crystal & space group & case & method & remark & result \\
\hline
NbTiN$_{2}$ & P$\bar{3}$m1, no. 164 & - & PBE & - & average volume per atom 10 Å^3/atom \\
PbHgTe$_{2}$ & - & two-dimensional crystal, two monolayers in the same orientation, tellurium above mercury & r2SCAN+rVV10 & doubtful & ionization potential 5.4 eV \\
Na$_{2}$AuAs & Cmcm, no. 63 & - & PBE & - & ΔE$_{f}$ -0.5 eV per atom \\
ZrS$_{2}$ & - & two-dimensional crystal, bilayer, 180° twist, S above subsurface S & LDA & doubtful & ionization potential 6.4 eV \\
CuNiMnIn & P4/nmm, no. 129 & (1+1) SL & PBEsol & - & calculated energy band gap 0.0 eV \\
ScVAl2Sb2 & F222 & - & PBE & - & average volume per atom 19 Å^3/atom \\
Sb$_{2}$SeTe$_{2}$ & - & two-dimensional crystal, bilayer, parallel stacking, Te over Te & PBE+D3(BJ) & - & lattice parameter a 4.174 angstrom; average nearest-neighbor distance 2.952 angstrom; thickness excluding van der Waals radii 17.04 angstrom; center-to-center interlayer distance 9.787 angstrom \\
MoW$_{3}$ & R$\bar{3}$m, no. 166 & - & r2SCAN & - & density of electronic states g(E) within roughly 0.4 eV on either side of the Fermi level 0.459 states/eV per atom \\
MgZnCd$_{2}$O$_{4}$ & Pm, no. 6 & (2+2) SL & PBE & - & ΔE$_{f}$ -1.5 eV per atom \\
PdNiGe$_{2}$ & Pmn2$_{1}$, no. 31 & - & PBE & - & lattice parameter a 3.552 angstrom; cell length b 5.625 angstrom; lattice parameter c 6.093 angstrom; ρ$_{calc}$ 8.467 g/cm3; average nearest-neighbor distance 2.438 angstrom; mean nearest-neighbour (NN) distance of germanium for a coordination number of 8 2.630 angstrom \\
ZrTiMo$_{2}$N$_{4}$ & Pmm2, no. 25 & (2+2) SL & PBE & doubtful: it includes the strain energy of another functional's geometry & ΔE$_{f}$ -0.9 eV per atom \\
Co$_{4}$Mn$_{2}$TiSb & P4/nmm, no. 129 & (2+2) SL & PET-OMat-S (machine-learned potential) & - & Voigt–Reuss–Hill shear modulus 80.99 GPa; Young's modulus (Voigt–Reuss–Hill average) 206.2 GPa; Poisson's ratio (Voigt–Reuss–Hill average) 0.273; polycrystalline longitudinal elastic wave velocity v$_{l}$ 5.618 km s⁻¹; transverse wave speed c$_{T}$ in a polycrystalline solid 3.140 km s⁻¹; Debye temperature (elastic) 442.4 K \\